At the MACE-MPA-0 (machine-learned potential) level, a Si dopant on an O site (Si_{O}) (next to 1 Sn) in Ruddlesden-Popper SnBa2O4 (space group I4/mmm) (on 1 of 20 sublattice sites) shows a substitution energy of 7.09 eV. At the r2SCAN+rVV10 level, a Ga dopant on a Zn site (Ga_{Zn}) in Zn2Ti3O (space group P4132) (on 1 of 8 sublattice sites) shows a substitution energy of -0.75 eV. According to DFT (PBEsol), a Hf dopant on an Y site (Hf_{Y}) (8-fold site) in TaY3O7 (space group Cmcm) (on 1 of 12 sublattice sites) has a substitution energy of 2.53 eV. According to PET-OMAD-S (machine-learned potential), a Ga dopant on a Si site (Ga_{Si}) (site 2 of 2) in BaSi2 (space group C2/m) (on 1 of 16 sublattice sites) has a substitution energy of -0.17 eV. According to hybrid DFT (HSE06), a Cs dopant on a Ba site (Cs_{Ba}) in cubic perovskite MoBaO3 (on 1 of 8 sublattice sites) (remark: doubtful: it includes the strain energy of another functional's geometry) has a substitution energy of 3.10 eV. According to hybrid DFT (HSE06), a Sc dopant on a W site (Sc_{W}) in WP2 (space group Cmc21) (on 1 of 12 sublattice sites) has a substitution energy of -0.66 eV. According to DFT (r2SCAN), a Ti dopant on a Mn site (Ti_{Mn}) in Ga2MnV3C2 (space group P3m1) (on 1 of 4 sublattice sites) has a substitution energy of -0.96 eV. At the DFT (PBEsol) level, a Mn dopant on a Mo site (Mn_{Mo}) in Rh4Mo (space group C2/m) (on 1 of 6 sublattice sites) shows a substitution energy of 0.37 eV. According to hybrid DFT (HSE06), La substituting for Y in Y2Rh3PdGa4 (space group C222) (1 in 6) (remark: doubtful: it includes the strain energy of another functional's geometry) has a substitution energy of -0.04 eV. At the mBEEF level, a Sb dopant on a Mg site (Sb_{Mg}) (site 2 of 2) in ZnCdMg6O8 (space group Cmmm) (on 1 of 12 sublattice sites) (remark: doubtful: it includes the strain energy of another functional's geometry) shows a substitution energy of 7.94 eV. At the optB88-vdW level, a Hf dopant on an In site (Hf_{In}) in BiIn (space group P4/nmm) (on 1 of 16 sublattice sites) (remark: doubtful: it includes the strain energy of another functional's geometry) shows a substitution energy of 0.63 eV. At the hybrid DFT (HSE06) level, a Li dopant on a Zn site (Li_{Zn}) in Zn4PdPt2 (space group I4/mmm) (on 1 of 16 sublattice sites) shows a substitution energy of -0.15 eV. According to DFT (r2SCAN), a Ti dopant on a Cd site (Ti_{Cd}) in zinc-blende CdSe (on 1 of 16 sublattice sites) has a substitution energy of -0.19 eV. According to AM05, a Mn dopant on a Mg site (Mn_{Mg}) in Cu5Mg (space group P6/mmm) (on 1 of 6 sublattice sites) (remark: doubtful: it includes the strain energy of another functional's geometry) has a substitution energy of 1.61 eV. At the DFT (r2SCAN) level, a F dopant on a N site (F_{N}) (next to 2 Nb and 3 Ta) in NbTaN2 (space group P321) (on 1 of 18 sublattice sites) shows a substitution energy of 1.93 eV. At the DFT (r2SCAN) level, Cd substituting for Li in LiLa2AuO2Se2 (space group P-4m2) (1 in 4) shows a substitution energy of 2.88 eV. At the DFT (r2SCAN) level, Sr substituting for U in UIr2Si2 (space group I4/mmm) (1 in 6) (remark: doubtful: it includes the strain energy of another functional's geometry) shows a substitution energy of 0.22 eV. At the MS0 level, a Ge dopant on a C site (Ge_{C}) in CuC2N3 (space group Cmcm) (on 1 of 12 sublattice sites) (remark: doubtful: it includes the strain energy of another functional's geometry) shows a substitution energy of 1.58 eV. According to PET-MAD-S 1.6 (machine-learned potential), a Bi dopant on a Ge site (Bi_{Ge}) in Rh6LaGe3As (space group P-6m2) (on 1 of 9 sublattice sites) has a substitution energy of 1.79 eV. According to DFT (PBEsol), a Sn dopant on a Ga site (Sn_{Ga}) (site 3 of 3) in Ga4ZnCu3Ca2 (space group P-4m2) (on 1 of 16 sublattice sites) (remark: doubtful) has a substitution energy of -0.10 eV. According to optPBE-vdW, Pt substituting for Ni in Sc3NiAu2 (space group P4/mmm) (1 in 4) (remark: doubtful: it includes the strain energy of another functional's geometry) has a substitution energy of -1.54 eV. According to DFT (r2SCAN), a Sn dopant on a Ga site (Sn_{Ga}) in GaTi4GeN2 (space group P-6m2) (on 1 of 4 sublattice sites) (remark: doubtful) has a substitution energy of 0.52 eV. At the r2SCAN+D3(BJ) level, a B dopant on a Te site (B_{Te}) in merenskyite (PdTe2) (on 1 of 18 sublattice sites) shows a substitution energy of 3.03 eV. According to DFT (r2SCAN), a Nb dopant on a Sc site (Nb_{Sc}) in Sn3CoIr2Sc3 (space group P-62m) (on 1 of 9 sublattice sites) has a substitution energy of 1.30 eV.